At the r2SCAN meta-GGA level, Hf2V3Co (R-3m) shows an electronic DOS in a window of about ±0.2 eV centered on the Fermi energy of 0.636 states/eV per atom. According to HSE03, BaRuRhP2 (I-4m2) has an electronic DOS in a window of about ±0.2 eV centered on the Fermi energy of 0.292 states/eV per atom. According to r²SCAN+D3(BJ), titanium(IV) selenide (R3m, rhombohedral) has an electronic DOS in a window of about ±0.2 eV centered on the Fermi energy of 0.507 states/eV per atom and an average Fermi velocity of 1.374 10⁵ m/s. At the DFT (PBEsol) level, Bi2In2Sn (C2/m, monoclinic) (remark: doubtful) shows an electronic DOS in a window of about ±0.2 eV centered on the Fermi energy of 0.468 states/eV per atom. According to vdW-DF, HfNb2Pt (P4_2/mmc, tetragonal) (at the lattice parameters of TiNb2Pt) has an electronic DOS in a window of about ±0.2 eV centered on the Fermi energy of 0.689 states/eV per atom. At the r²SCAN+SOC level, TiMoGe4 (F222) shows an electronic DOS in a window of about ±0.2 eV centered on the Fermi energy of 0.414 states/eV per atom. According to vdW-DF3-opt2, IrNi2PdSi2 (P4mm, tetragonal) has an electronic DOS in a window of about ±0.2 eV centered on the Fermi energy of 0.354 states/eV per atom. At the WC level, Ba2O6SbZn (Fm-3m, cubic) shows an electronic DOS in a window of about ±0.2 eV centered on the Fermi energy of 0.959 states/eV per atom. According to DFT (PBEsol), Al2Co (P-62m, hexagonal) has an electronic DOS in a window of about ±0.2 eV centered on the Fermi energy of 0.379 states/eV per atom, a G_Hill of 75.94 GPa, a Hill Young's modulus EH of 194.8 GPa, an elastic constant C11 of 275.2 GPa, an elastic constant C12 of 117.9 GPa and an elastic constant C13 of 87.79 GPa. At the HSE06 hybrid DFT level, CuGe2La2Pt (P-6m2, hexagonal) shows an electronic DOS in a window of about ±0.2 eV centered on the Fermi energy of 0.444 states/eV per atom, a G_Hill of 41.04 GPa, a Hill Young's modulus EH of 106.7 GPa, an elastic constant C11 of 165.1 GPa, an elastic constant C12 of 88.62 GPa and an elastic constant C13 of 49.45 GPa. At the HSE06 hybrid DFT level, BiCa (P6_3/mmc, hexagonal) ((0001)-plane biaxial strain: -1.6%) (remark: doubtful: the k-mesh, or the interpolation on it, may be too coarse) shows an electronic DOS in a window of about ±0.2 eV centered on the Fermi energy of 0.116 states/eV per atom. At the DFT-LDA level, vanadium(IV) carbide (Cmcm, orthorhombic) shows an electronic DOS in a window of about ±0.2 eV centered on the Fermi energy of 0.502 states/eV per atom and an average Fermi velocity of 4.615 10⁵ m/s. At the DFT (PBEsol) level, MnNi4Sc (F-43m, cubic) shows an electronic DOS in a window of about ±0.2 eV centered on the Fermi energy of 0.870 states/eV per atom, a spin polarisation near the Fermi level of -43.95 %, a G_Hill of 81.99 GPa, a Hill Young's modulus EH of 212.1 GPa, an elastic constant C11 of 259.9 GPa and an elastic constant C12 of 126.8 GPa. According to LDA+U, Ba3CoN2O (P4/mmm, tetragonal) has an electronic DOS in a window of about ±0.2 eV centered on the Fermi energy of 0.116 states/eV per atom, a spin polarisation near the Fermi level of 62.93 % and a largest atomic spin magnetic moment of 2.265 μ_B. At the DFT (PBEsol) level, PdPtB2 (I-4m2) (at 4.5 GPa) shows an electronic DOS in a window of about ±0.2 eV centered on the Fermi energy of 0.145 states/eV per atom. According to HSEsol+SOC, ClCsLiO2 (Cm, monoclinic) has an electronic DOS in a window of about ±0.2 eV centered on the Fermi energy of 0.210 states/eV per atom. According to optB88-vdW, Ir2RhAl3 (Cmmm) has an electronic DOS in a window of about ±0.2 eV centered on the Fermi energy of 0.353 states/eV per atom. At the rSCAN level, GeTi (P6_3/mmc, hexagonal) shows an electronic DOS in a window of about ±0.2 eV centered on the Fermi energy of 0.280 states/eV per atom and an average Fermi velocity of 3.484 10⁵ m/s. At the optB86b-vdW level, rutile ruthenia (ε_[100] = +0.5%, uniaxial) shows an electronic DOS in a window of about ±0.2 eV centered on the Fermi energy of 0.591 states/eV per atom. According to r2SCAN meta-GGA, Au2GaTi (Fm-3m, cubic) (remark: doubtful: the average over energy may be far from the value at the Fermi level itself, and can even change the other way) has an electronic DOS in a window of about ±0.2 eV centered on the Fermi energy of 0.468 states/eV per atom. At the r2SCAN meta-GGA level, N2TaZr (P-3m1, trigonal) shows an electronic DOS in a window of about ±0.2 eV centered on the Fermi energy of 0.387 states/eV per atom and an average Fermi velocity of 5.148 10⁵ m/s. At the r2SCAN meta-GGA level, ScMo5 (C2/m) (at 12 GPa) shows an electronic DOS in a window of about ±0.2 eV centered on the Fermi energy of 0.617 states/eV per atom. According to r²SCAN+SOC, CuGa2Pd2Y (P-3m1, trigonal) has an electronic DOS in a window of about ±0.2 eV centered on the Fermi energy of 0.431 states/eV per atom. According to LAK, Al2In2NSb3 (P3m1, trigonal) has an electronic DOS in a window of about ±0.2 eV centered on the Fermi energy of 0.123 states/eV per atom.